{"compound": "interstitial H near the interface of amorphous SiO2 on amorphous InGaZnO4", "system": "6.0 Å into the amorphous SiO2 from interface 2, bonded to 1 O at charge +1, bonded to 1 Si at charge -1", "method": "TASK", "remark": "one site in one model; shallow levels aren't counted; its depth differs with its charge", "equilibrium charge state over the entire bandgap of amorphous InGaZnO4 [e]": 1}
{"compound": "missing O atom with 2 H atoms added, near the boundary of amorphous Al2O3 on amorphous InGaZnO4", "system": "2.0 Å into the amorphous Al2O3 from interface 1", "method": "DFT-r2SCAN", "remark": "one site in one model; shallow levels aren't counted; the passivant doesn't stay bonded at the defect; includes a wider rearrangement of the stack; its depth differs with its charge", "equilibrium charge state over the entire bandgap of amorphous InGaZnO4 [e]": 4}